{"formula": "LaMg2", "sg": "P63/mmc", "case": "(10-10) surface, ending in La2Mg over 2 Mg", "xc": "r²SCAN", "outer atoms move out from slab middle (La) [Å]": -0.24, "outer atoms move out from slab middle (Mg) [Å]": -0.08}
{"formula": "La6Ir2Te3Se (0 0 1)", "sg": "C2/m", "case": "terminated by a half layer of Se, with La beneath", "xc": "r²SCAN+rVV10", "tensile surface stress averaged over directions [N/m]": 0.3}
{"formula": "β-Ga2O3", "sg": "C2/m", "case": "carbon-germanium pair (C_O–Ge_Ga)", "xc": "r²SCAN", "remark": "C_O–Ge_Ga(+5) may not be converged; the host may rearrange around C_O–Ge_Ga(+5)", "transition level above valence band (+5/+1) [eV]": 0.81}
{"formula": "V3SiC (1 0 0)", "sg": "Pnma", "case": "terminated by V (out of VC), with V, C (out of VC) and Si beneath", "xc": "r²SCAN", "tensile surface stress averaged over directions [N/m]": 1.7}
{"formula": "cubic diamond (C)", "case": "substitutional selenium atom", "xc": "r²SCAN with HSE06 band edges", "emission width at 300 K (hole capture at charge +1) [eV]": 0.59}
{"formula": "Ca2HfO4", "sg": "Pbam", "case": "nitrogen replacing oxygen, site 4g at 0.23 0.04 0, in the growth that favours it most", "xc": "r²SCAN with HSE06 band edges", "formation energy with Fermi level in mid gap [eV]": 1.29}
{"formula": "defect chalcopyrite HgAl2Te4 (1 0 0)", "case": "Te-terminated, with a half layer of Te and HgAl2 beneath", "xc": "r²SCAN+rVV10", "surface energy [J/m²]": 0.50}
{"formula": "InN", "sg": "F-43m", "case": "oxygen replacing nitrogen", "xc": "HSE", "remark": "further charges may be stable", "transition level above valence band (+1/0) [eV]": 0.47, "transition level below conduction band (+1/0) [eV]": 0.00}